At the r2SCAN level, monoclinic Ga1 In5 Sb6 (C2/m) (under 0.5 GPa pressure) shows a density of states within about 0.4 eV of the Fermi level of 0.509 states/eV per atom.

According to PBE+D3, AuAg (R-3m) has a density of states within about 0.4 eV of the Fermi level of 0.313 states/eV per atom.

At the r2SCAN level, HfZrTi2W8 (P3m1) (+2.4% biaxial strain in the (0001) plane, other dimensions held) shows a density of states within about 0.4 eV of the Fermi level of 0.520 states/eV per atom, an energy relative to the unstrained cell of 31.91 meV/atom and a mean in-plane stress, positive in tension of 11.34 GPa.

At the rev-vdW-DF2 level, rhombohedral Pt2 Sb2 Sn1 Te6 (R3m) ((0001) in-plane biaxial strain of -1%) shows a density of states within about 0.4 eV of the Fermi level of 0.482 states/eV per atom, an energy relative to the unstrained cell of 0.691 meV/atom and a mean in-plane stress, positive in tension of -0.446 GPa.

At the PBE+D3(BJ) level, CdTe5 (Pmna) (+0.5% uniaxial strain along [010]) shows a density of states within about 0.4 eV of the Fermi level of 0.512 states/eV per atom and a uniaxial stress, positive in tension of 0.368 GPa.

According to PBE, Zr5CuPb3 (P63/mcm) (+0.5% biaxial strain in the (10-10) plane) has a density of states within about 0.4 eV of the Fermi level of 0.796 states/eV per atom, an energy relative to the unstrained cell of 0.694 meV/atom and a mean in-plane stress, positive in tension of 0.994 GPa.

According to PBE+D3(BJ), WMo2VS8 (Pmm2) has a density of states within about 0.4 eV of the Fermi level of 0.245 states/eV per atom.

At the r2SCAN level, monoclinic C5 Ta6 (C2/m) (cell parameters taken from Mo₆C₅) shows a density of states within about 0.4 eV of the Fermi level of 0.283 states/eV per atom.

At the r2SCAN level, trigonal Cr1 Mo1 N4 W2 (P3m1) shows a density of states within about 0.4 eV of the Fermi level of 0.497 states/eV per atom.

At the PBE level, Hf5NbC6 (C2/m) (+2% biaxial strain in the (001) plane, other dimensions held) shows a density of states within about 0.4 eV of the Fermi level of 0.190 states/eV per atom, an energy relative to the unstrained cell of 18.15 meV/atom and a mean in-plane stress, positive in tension of 11.42 GPa.

According to LAK, monoclinic Se4 V1 Zr1 (Pc) has a density of states within about 0.4 eV of the Fermi level of 0.240 states/eV per atom, a spin polarisation near the Fermi level of 66.83 % and a largest spin moment on one atom of 1.584 μB.

At the PBE level, hexagonal C1 Hg2 Sr2 Te1 (P6̄) (under 1.5 GPa pressure) shows a density of states within about 0.4 eV of the Fermi level of 0.292 states/eV per atom.

According to r2SCAN, monoclinic C3 Nb2 Ta1 (C2/m) (cell parameters taken from TaNb₂N₃) has a density of states within about 0.4 eV of the Fermi level of 0.462 states/eV per atom.

At the LDA level, CoNi2Al3 (P4/mmm) (-1% biaxial strain in the (001) plane) shows a density of states within about 0.4 eV of the Fermi level of 0.480 states/eV per atom, a largest spin moment on one atom of 0.000 μB, an energy relative to the unstrained cell of 1.291 meV/atom and a mean in-plane stress, positive in tension of -1.988 GPa.

According to r2SCAN, tetragonal N3 Nb2 Ti1 (P4/mmm) has a density of states within about 0.4 eV of the Fermi level of 0.481 states/eV per atom.

At the r2SCAN level, Hf5CuSn3 (P63/mcm) (at 4 GPa) shows a density of states within about 0.4 eV of the Fermi level of 0.653 states/eV per atom.

According to r2SCAN, hexagonal Fe1 N3 Sr3 (P6₃/m) (remark: not the ground state) has a density of states within about 0.4 eV of the Fermi level of 0.235 states/eV per atom, a spin polarisation near the Fermi level of 29.77 % and a largest spin moment on one atom of 1.753 μB.

According to PBEsol, tetragonal Co2 Fe3 Pt1 (P4/mmm) ((001) in-plane biaxial strain of -2.25%) has a density of states within about 0.4 eV of the Fermi level of 1.095 states/eV per atom, a spin polarisation near the Fermi level of -40.84 %, a largest spin moment on one atom of 2.668 μB and a mean in-plane stress, positive in tension of -1.437 GPa.

At the LDA level, orthorhombic Nb1 Si4 Ta5 Zr2 (Cmm2) shows a density of states within about 0.4 eV of the Fermi level of 0.614 states/eV per atom.

At the rev-vdW-DF2 level, ZrSiCSn (P3m1) (on the lattice of GeSiCSn) shows a density of states within about 0.4 eV of the Fermi level of 0.572 states/eV per atom.

According to r2SCAN, monoclinic ordered Si₂.₅Ge₀.₅P₄ (Pm) ((010) in-plane biaxial strain of -3%) has a density of states within about 0.4 eV of the Fermi level of 0.083 states/eV per atom.

At the revTPSS level, hexagonal Cr1 N3 Nb2 (P6̄m2) shows a density of states within about 0.4 eV of the Fermi level of 0.458 states/eV per atom.

According to PBEsol, BAlAsSb (P3m1) (at 4 GPa) has a density of states within about 0.4 eV of the Fermi level of 0.078 states/eV per atom.

At the r2SCAN level, monoclinic Re1 S4 W1 (P2₁/m) shows a density of states within about 0.4 eV of the Fermi level of 0.293 states/eV per atom.